formula  space group  theory  result
intermetallic CuAgZn$_{2}$  I$\bar{4}$m2  r2SCAN meta-GGA  enthalpy of formation -0.03 eV per atom
thallium palladium technetium oxide (TlPdTc$_{2}$O$_{8}$)  P$\bar{1}$  r2SCAN meta-GGA  CBM effective mass 1.50 m_e
intermetallic Pd$_{5}$Au$_{2}$Sn  I4/mmm  r2SCAN meta-GGA  mean atoms-in-molecules (AIM) charge on Pd -0.13 e; mean atoms-in-molecules (AIM) charge on Au -0.12 e; mean atoms-in-molecules (AIM) charge on Sn 0.92 e
LiAgPuCl6  P-31c  r2SCAN+U  energy above the hull (EAH) 0.0 meV per atom; volumetric mass density 4.22 g/cm^3
potassium sodium copper phosphide (KNaCuP)  P2$_{1}$/m  r2SCAN meta-GGA  m*$_{DOS}$ (electrons) 0.44 m_e; conduction-band effective DOS at 300 K 7.3e+18 cm⁻³; gap to the next-higher conduction band 0.79 eV; m$_{h}$* 1.6 m_e; hole density-of-states effective mass 2.7 m_e; 300 K effective density of valence-band states N$_{V}$ 1.1e+20 cm⁻³
C12H10BrN3O2S  P-1  r2SCAN+rVV10  energy offset between the first and second valence bands 0.20 eV
Ni$_{2}$YB$_{2}$C  I4/mmm  r2SCAN meta-GGA  average imaginary part of the interband relative permittivity (800–2500 nm) 19
intermetallic Hf$_{6}$Ga$_{2}$Al  P$\bar{6}$2m  r2SCAN meta-GGA  electronic density of states N(E$_{F}$) with SO coupling 0.78 per eV per atom